First-principles data

A Ga atom (bonded to 4 O; 2.68 Å from the defect) at interstitial H (charge -1; as H on metal; nearest metals In at 1.8 Å, Ga at 2.7 Å, Zn at 2.8 Å, Ga at 3.1 Å and In at 3.3 Å) in amorphous InGaZnO4 of low density (4.75 g/cm³) was studied in r2SCAN (remark: such values missed their lab check; a learned potential made the glass; usually not the lowest form at this charge), where its ⁷¹Ga C_Q equals -14.4 MHz and its quadrupolar asymmetry equals 0.12.

Within rev-vdW-DF2, SiH₄* + Cl* → SiH₃* + HCl* on Si-terminated Mo₃Si(110) (remark: not checked against measurements) is found to have a reaction energy for separately adsorbed reactants and products of 1.00 eV.